DFT results

Calculations on Ba4CaHf3O12 in Im-3m with DFT-HSE06 yield a theoretical bandgap Eg for a single spin orientation of 5.96 eV.